First-principles data

[r2SCAN+rVV10//rev-vdW-DF2] dissociation of CH3CH2CH2C* into CH3CH2CHC* and H* on Si-terminated hexagonal MoSi2(10-11) (remark: the same calculation in rev-vdW-DF2 missed its lab check): activation barrier from the adsorbed reactant = 0.29 eV
[optB88-vdW//rev-vdW-DF2] reaction MoH2(cyclo[CCHCHCHCH])(Cp)* → MoH2(Cp)* + cyclo[CCHCHCHCH]* on Mo(110) (remark: the same calculation in rev-vdW-DF2 missed its lab check): activation barrier from the adsorbed reactant = 0.75 eV
[RPBE//rev-vdW-DF2] reaction Ru(tmm)* → Ru(CH2C(CH)CH2)* + H* on Ru(0001) precovered with 11.8 O per nm², 1.02 nm² cell, tmm: trimethylenemethane (remark: the layer rearranges into a higher form than its reference, and a lower one may exist): activation barrier from the adsorbed reactant = 1.95 eV, reverse activation barrier from the separately adsorbed products = 0.52 eV
[RPBE//rev-vdW-DF2] the reaction IrF* → Ir* + F* on Ir(111) precovered with 16.5 Si per nm², 1.03 nm² cell (remark: the surface itself rearranges; the layer rearranges into a lower form than its reference; the layer has a lower arrangement that the search missed; the barrier may be far too high, as the path may not begin at the reactant's lowest pose; counts from the reactant's rearranged layer; the top may be too high, as its layer is in a higher form than the reactant's; the layer is metastable): activation barrier from the adsorbed reactant = 0.41 eV
[optB88-vdW//rev-vdW-DF2] elementary step CH3CHOH* + * → CH2CHOH* + H* on Rh(111) (remark: the same calculation in rev-vdW-DF2 missed its lab check): activation barrier from the adsorbed reactant = 0.63 eV
[optB88-vdW//rev-vdW-DF2] dissociation of adsorbed cyclo[CH(SiH2)CHCHCHCH] into adsorbed Cp and adsorbed SiH2 on Si-terminated C54-TiSi2(111) (remark: the same calculation in rev-vdW-DF2 missed its lab check): activation barrier from the adsorbed reactant = 0.50 eV